First-principles data

the (100) Cu2BSe3 surface (Cmc2_1) (t_film = 5.5 Å) was studied in PBEsol, where its surface energy γ equals 0.42 J/m^2.

Within LDA, Nb3Te4 (P6_3/m) is found to have an electronic DOS in a window of about ±0.4 eV centered on the Fermi energy of 0.488 states/eV per atom.

Within r2SCAN, Hf replacing U in UMoB4 (Cmmm) (site fraction 1/4) (remark: doubtful) is found to have a total magnetization of the cell of 4.199 μB.

Within PBEsol, Pb3Sn2SSe4 (I4/mmm) is found to have an elastic constant C44 of 14.91 GPa, a VRH Poisson's ratio of 0.284, a longitudinal acoustic velocity (polycrystalline average) of 3.540 km/s, a transverse wave speed c_T in a polycrystalline solid of 1.945 km/s and a Debye temperature from elastic constants of 215.3 K.